monoclinic Al4Cu2Ti3 (010) (space group #12), thickness t = 6.4 Å; AM05; computed E_gap: 0.00 eV
hexagonal GaTiZn (space group #187), neutral Ga(Zn) center, 36 atoms/cell; HSE06; D(E) averaged from about 0.4 eV below to about 0.4 eV above EF: 0.299 states/eV per atom